Zr2PbBaO6 [P4/mmm] (+0.8% uniaxial strain along [001]) was studied in HSE06@PBE, where its calculated smallest direct gap equals 4.794 eV.

Within GGA-PBE, wurtzite copper(I) chloride [P63mc] (+2% uniaxial strain along [1-100]) is found to have a calculated smallest direct gap of 0.533 eV. As measured, unstrained CuCl (F-43m) has a band gap of 3.4 eV (direct).

tetragonal lead titanate was studied in GW (G0W0@PBE), where its calculated smallest direct gap equals 3.817 eV.

Within PBEsol+D3(BJ), MgCdSSe [P3m1] (-1.2% biaxial strain in the (10-10) plane) is found to have a calculated smallest direct gap of 1.249 eV.

Within rVV10, CdGe2I6 [P-3m1] is found to have a calculated smallest direct gap of 1.909 eV.

TiHfMn2O6 [R3] was studied in GGA-PBEsol, where its calculated smallest direct gap equals 0.940 eV.

YAlBN3 [P3m1] (on the lattice of InAlBN3) was studied in HSEsol, where its calculated smallest direct gap equals 3.311 eV.

Within GGA-PBEsol, PbK2As2 [Ibam] is found to have a calculated smallest direct gap of 0.466 eV.